| Crystal | Symmetry | Functional | Image contrast of the mask's dense lines [%] | Mask's best-focus shift between two pitches [nm] |
|---|---|---|---|---|
| HfIr6InB | P4/mmm, No. 123 | Meep, on r²SCAN | 95.8 | 6.0 |
| BaIr2B2 | I4/mmm | Meep, on r²SCAN | 98.4 | 5.6 |